Computed values

crystal; symmetry; theory; finite-temperature volume V at room temperature (DFT-PBEsol, vibrations included) [Å^3/atom]
Ba2Cu3P4; Ibam; PBEsol, at 300 K with vibrations; 19.40
Ru2PmP2; #139; PBEsol, at 300 K with vibrations; 15.93
double perovskite TaDyBa2O6; #87; PBEsol, at 300 K with vibrations; 14.99
CaZn; Pm-3m; PBEsol, at 300 K with vibrations; 24.07